Simulation summary

formula, case, theory, remark, result
amorphous SiO2 with 4.1 F per nm², "reaction Hf(NEtMe)4 → Hf(NEtMe)3* + NEtMe* (opening one of the surface's Si-O bonds; Hf(NEtMe)4 = tetrakis(ethylmethylamido)hafnium), 1.45 nm² cell", r2SCAN+rVV10, one patch of a glass that a learned potential made; the slab has a lower form, Hf-O distance at the transition state (a bond that the reaction forms) 2.14 Å; N-Si distance at the transition state (a bond that the reaction forms) 1.78 Å; Hf-N distance at the transition state (a bond that the reaction breaks) 2.42 Å; O-Si distance at the transition state (a bond that the reaction breaks) 2.26 Å; lower bound on the transition state's imaginary frequency 64 cm-1
bare amorphous HfO2, "reaction HfCp(NMe2)3 → Hf(C5H5)(NMe2)2* + NMe2* (HfCp(NMe2)3 = (cyclopentadienyl)tris(dimethylamido)hafnium), 1.19 nm² cell", r2SCAN+rVV10, one patch of a glass that a learned potential made, Hf-O distance at the transition state (a bond that the reaction forms) 2.01 Å; N-Hf distance at the transition state (a bond that the reaction forms) 2.13 Å; Hf-N distance at the transition state (a bond that the reaction breaks) 3.22 Å; lower bound on the transition state's imaginary frequency 63 cm-1; zero-point correction to the transition-state energy (relative to the separated reactants) 0.16 eV